Computed values

formula, space group, system, theory, remark, result, experimental value
Ti12BCSi4, P-62m, -, PET-OMat-S (machine-learned potential), -, volume 14.5 Å³/atom, -
FeB-type TiSi (1 0 0) surface, "Pnma, #62", slab thickness = 6.5 Å, DFT-LDA, doubtful: it includes the strain energy of another functional's geometry, surface energy 2.77 J/m2, -
IrCoSi2, -, "(001) film, about 9 Å thick", GGA-PBEsol, -, theoretical band gap 0.00 eV, -
PtCu3, Pm-3m, "(111) surface, 6.5 Å film", GGA-PBEsol, -, work function 5.13 eV, -
ScIn2AlN4 (0 1 0) surface, "Cm, #8", slab thickness = 3.4 Å, GGA-PBEsol, -, ionization potential 4.80 eV, -
Ba2Pb2Zr3NbO12, "I4mm, #107", -, RPBE, doubtful, density of states within about 0.4 eV of the Fermi level 0.182 states/eV per atom, -
ordered Sn0.2Si0.8C, "I-4m2, #119", "neutral V(C) defect (site 1 of 3), 50-atom supercell, elemental reference states", GGA-PBE, -, formation energy 4.45 eV, -
ordered In0.75Ga0.25P (0 1 0) surface, "Cm, #8", slab thickness = 10.2 Å, CHGNet 0.3.0 (machine-learned potential), -, surface energy 0.19 J/m2, -
LaYNb2O8, "C2, #5", "Mo(Nb) defect (site 1 of 2), 1-in-4 replacement", GGA-PBEsol, -, lattice constant a 7.055 Å; lattice constant b 11.17 Å; lattice constant c 5.086 Å; mean distance from the doped site to its 4 nearest neighbours 1.876 Å; change in volume per atom -0.301 %, -
PdAl, -, "(001) film, about 7 Å thick, with Pt for the outermost Al", GGA-PBEsol, -, work function 5.01 eV, -
TiRuO3, "R3c, #161", -, GGA-PBEsol, -, formation energy -2.09 eV/atom, -
KZnP, P63/mmc, "neutral Zn interstitial, under -1% of biaxial strain in the (0001) plane, 24-atom cell, from the pure elements", PET-OMat-S (machine-learned potential), -, formation energy 2.26 eV, -
Zn2PBr, "R3m, #160", "Si(P) defect, (0001) biaxial strain ε_∥ = +1% (ordered-cell indexing), 1 of 7 sublattice sites", GGA-PBE, -, lattice constant a 4.025 Å; lattice constant c 22.24 Å; mean distance from the doped site to its 4 nearest neighbours 2.364 Å; change in volume per atom 1.418 %, -
3R-MoS2, R3m, -, HSE, -, theoretical band gap 1.33 eV, -
BiBr3, "C2/m, #12", "freestanding sheet, 1-layer-thick film", DFT-LDA, -, electron affinity 4.23 eV, -
Ca6CoNiTi2O12, "R32, #155", -, CHGNet 0.3.0 (machine-learned potential), -, bulk modulus 104 GPa, -
TaMoSe4, "P-6m2, #187", "Nb(Ta) defect, 1-in-4 replacement", rev-vdW-DF2, -, lattice constant a 3.378 Å; lattice constant c 12.92 Å; mean distance from the doped site to its 6 nearest neighbours 2.597 Å; change in volume per atom -0.170 %, -
ordered RbCl0.5Br0.5 (1 1 0) surface, "P4/mmm, #123", slab thickness = 5.8 Å, PW91, -, ionization potential 5.50 eV, -
HfSnO4, "P-42_1m, #113", "neutral V(Hf) defect, 48 atoms per supercell", GGA-PBEsol, -, net spin moment of the cell 3.926 μB; largest spin moment on one atom 0.481 μB, -
TaNbC, "C2/m, #12", "neutral Ta(Nb) defect, +1.5% biaxial strain in the (11-20) plane, 24-atom supercell", PW91, -, theoretical gap between filled and empty levels 0.000 eV, -
ZrI4, "P2/c, #13", -, r²SCAN, doubtful: it includes the strain energy of another functional's geometry, formation energy -1.29 eV/atom, ZrI4 (phase not stated): formation enthalpy = -481.6 kJ/mol (298 K)
1T-VTe2, -, "freestanding sheet, 1-layer-thick film", PBE+D3(BJ), -, density of states within about 0.2 eV of the Fermi level 0.617 states/eV per atom; spin polarisation near the Fermi level -18.67 %; largest spin moment on one atom 0.750 μB, -
hexagonal close-packed Lu (0001) surface, -, slab thickness = 16.4 Å, GGA-PBE, -, work function 3.35 eV, Lu (P63/mmc): work function = 3.14 eV (thermionic)
As2Se3, -, sheet, HSE06@PBE, -, electron affinity 3.48 eV, -
B2NP (11-20) surface, "R3m, #160", slab thickness = 8.7 Å, GGA-PBE, doubtful: it includes the strain energy of another functional's geometry, surface energy 0.44 J/m2, -
Ga2GeSiO7, "Cm, #8", -, optB86b-vdW, -, electron effective mass 0.34 m_e, -
Fe2Co3Al, "P4/mmm, #123", -, PET-OMat-S (machine-learned potential), -, formation energy -0.23 eV/atom, -
Ti2CoAl3, P4mm, -, MACE-MPA-0 (machine-learned potential), -, elastic constant C44 93.20 GPa; Poisson's ratio (Hill average) 0.323; longitudinal speed of sound in a polycrystal 6.807 km/s; transverse speed of sound in a polycrystal 3.481 km/s; elastic Debye temperature 472.8 K, -
ordered Mg0.5Hg0.5I2, "P2_1/m, #11", "freestanding sheet, 1-layer-thick film", MS2, -, electron effective mass 0.50 m_e, -
C15 ZrV2, Fd-3m, "Hf substituting for Zr, 12.5% Hf", r²SCAN+SOC, -, density of states within about 0.4 eV of the Fermi level 1.789 states/eV per atom, -
GaAlN2, C222, "neutral N vacancy, under -0.5% of biaxial strain in the (110) plane ({100} on the underlying cubic axes), 32-atom cell", GGA-PBE, -, mean outward shift of the defect site's first shell of neighbours -0.045 Å; largest shift of a host atom 0.159 Å, -
PtPdTe4 (0 1 0) surface, "C2/m, #12", slab thickness = 6.1 Å, GGA-PBEsol, -, surface energy 0.75 J/m2, -